Calculated properties

[r²SCAN] copper (Fm3̄m), Ni-P pair (Ni on Cu's site and P on Cu's site), separated by 2.29 Å, their lattice sites by 2.53 Å, 4 host atoms adjacent to both, 108-site supercell: closest P-Cu contact = 2.49 Å, P off-site displacement = 0.14 Å